First-principles data

We ran r²SCAN on r²SCAN+rVV10 geometries on a Br atom (bonded to Ti, and to Ti of the surface; Br-Ti 2.87 Å, Br-surface Ti 2.71 Å; one of 2 alike) of intact adsorbed TiBr4 on bare TiSi$_{2}$ (001) substrate (C54 phase) (0.64 nm⁻² coverage) (remark: the thin slab distorts; the surface is metastable, as it has a lower form; partly dissociated, with a bond stretched by over 18%) and found that its Br Bader charge (ground state) is -0.64 e, its Bader charge of Br with the core hole (hole charge included) is -0.03 e and its adsorbate Bader electron gain in the core-hole state (overstates charge transfer) is 0.53.
When a Br atom (bonded to C of the surface; accepting an H bond from O) of reacted HBr (split into CH3Br (with CH3 from the slab, with no bond to the surface) and H (on O)) on α-cristobalite SiO$_{2}$(101) surface with 4.9 OCH$_{3}$ groups per nm² (0.61 nm⁻² coverage) is calculated with r²SCAN on r²SCAN+rVV10 geometries (remark: other products may be lower), the Br Bader charge (ground state) is -0.18 e, the Bader charge of Br with the core hole (hole charge included) is 0.39 e and the adsorbate Bader electron gain in the core-hole state (overstates charge transfer) is 0.43.
When a surface Br atom (bonded to Ga of the adsorbate; 2.7 Å above the adsorbate-free surface's top heavy atom) beside reacted GaMe3 (split into C2H6BrGa (with Br from the slab, with no bond to the surface) and CH3 (on Si)) on bromine-passivated Si(100)-2×1 surface with a single Br on every dimer atom (0.85 nm⁻² coverage) is calculated with r²SCAN on r²SCAN+rVV10 geometries (remark: other products may be lower), the Br Bader charge (ground state) is -0.58 e and the Bader charge of Br with the core hole (hole charge included) is 0.13 e.